Simulation summary

r²SCAN-L predicts that TiAu2Zn [I4/mmm] (on the lattice of TiPd2Zn) has a density of states within about 0.2 eV of the Fermi energy of 0.681 states/eV per atom and a mean Fermi velocity ⟨v_F⟩ of 3.378 10⁵ m/s.